{"compound": "the gas-phase dissociation ZrOF → ZrO + F", "method": "CCSD(T)//ωB97X-D3(BJ)", "remark": "not checked against measurements; a ground state's spin is unsure", "energy required to break the bond at T = 0 K [eV]": 6.25}
{"compound": "the reaction Me-amd* → CH3NC(CH3)NCH2* + H* on Al-terminated θ-CuAl2(001)", "system": "Me-amd: N,N'-dimethylacetamidinate", "method": "rev-vdW-DF2", "remark": "this method missed its lab check", "energy barrier for the surface reaction from the adsorbed initial state [eV]": 1.07}
{"compound": "CoSi2", "space_group": "Fm-3m", "system": "self-supporting film (orientation (110), thickness 1.13 nm), slab of 6 atomic layers, ordered F adlayer (5 atoms/nm²) on the top surface", "method": "r2SCAN", "DOS(EF) normalised by the number of atoms in the conductor [states/(eV atom)]": 0.414}
{"compound": "1T-HfS2", "system": "Cl(i)", "method": "HSE06", "remark": "a lower state may be missing; the guest may have taken a host atom's site; this method missed its lab check", "transition level (+/-) above Ev [eV]": 1.35, "transition level (+/-) below Ec [eV]": 0.49}
{"compound": "aqueous In(OH)2(H2O)-OIn(OH)2(H2O) + HF reaction (In–O cleavage, In2O3 cluster model)", "system": "3 extra explicit H2O, [etchant] = 1 M, incoming ligand coordinates to the metal first", "method": "r2SCAN-D4/SMD//B3LYP-D4", "remark": "this method missed its lab check; includes the metal's uptake of water; the metal may hold too few waters; forms with a further bridge, which can be much lower, were left out", "ΔGRC relative to isolated reactants (T = 25 °C) [kJ/mol]": -74.3, "Gibbs free energy change at 25 °C from the separated reactants to transition state 1 (In-F bond-forming step) [kJ/mol]": -36.4, "relative free energy of the pre-cleavage intermediate carrying a new non-aqua ligand on the metal (25 °C, sum of isolated reactants set to zero) [kJ/mol]": -94.5, "G_rel(TS2) at 25 °C (In–O bond rupture, isolated reactants = 0) [kJ/mol]": -36.8, "relative Gibbs energy of the post-reaction complex (25 °C, separated reactants as zero) [kJ/mol]": -51.1}
{"compound": "gaseous ZrOCl2⁺", "system": "doublet, cation of: dichlorooxozirconium", "method": "ωB97X-D3(BJ)", "energy of zero-point vibrations [eV]": 0.125}
{"compound": "RhSi", "space_group": "Pnma", "system": "vacancy-mediated Rh self-diffusion jump, 3.01 Å hop along (0, -0.5, 0.4) in fractional coordinates", "method": "LAK + a wind-force scattering model", "remark": "the same calculation in r2SCAN missed its lab check; may be far off, as the crystal has few carriers; its sign is often wrong in transition metals", "electromigration wind-force coefficient K, Z*_wind × ρ, with j parallel to the jump vector (negative = force in the direction of electron flow) [μΩ·cm]": 32}
{"compound": "the reaction CH3F* → CH3* + F* on Si-terminated NbSi2(10-12)", "method": "rev-vdW-DF2", "remark": "this method missed its lab check; a structure isn't fully relaxed", "energy barrier for the surface reaction from the adsorbed initial state [eV]": 0.76, "transition-state level on the energy profile, with the gas-phase reactant as zero [eV]": 0.54}
{"compound": "hydrogen-passivated Si(100)-2×1 surface with a single H on every dimer atom", "system": "reacted HCHO (turned into CH3O (with H from the slab, on Si)), coverage 0.85 × 10¹⁴ cm⁻²", "method": "r2SCAN on r2SCAN+rVV10 geometries", "remark": "other products may be lower", "E_vac(with adsorbate) − E_vac(without adsorbate) [eV]": -0.03}
{"compound": "rutile TiO2 with 2 B for Ti and 1 O vacancy in 8 formula units", "system": "lowest arrangement found, stress-free, space group P1, the ideal rutile cell's axes a ≤ b", "method": "PBEsol", "remark": "not checked against measurements; the rutile cell is probably only metastable; the cell is polar, so this may be a frozen ferroelectric's response; undoped rutile TiO2 comes out much too soft; includes local shifts around the defects", "ionic polarization P_ion (nominal charges) [μC/cm2]": 45.2}
{"compound": "reaction Ru(CO)* → Ru* + CO* on Ru/Si-terminated CsCl-type RuSi(110)", "method": "harmonic transition-state theory on RPBE//rev-vdW-DF2", "log10 kf(200 °C) in s⁻¹": 5.0, "log10 kf(300 °C) in s⁻¹": 6.3, "log10 kf(400 °C) in s⁻¹": 7.1, "log10 of the site-normalized backward rate constant in s⁻¹ at unit coverages, 300 °C": 8.7}
{"compound": "the gas-phase dissociative electron attachment e⁻ + BH3(OH2) → BH2(OH2)⁻ (as loosely held pieces) + H", "method": "CCSD(T)//ωB97X-D3(BJ)", "remark": "not checked against measurements", "thermochemical threshold at 0 K [eV]": 0.84}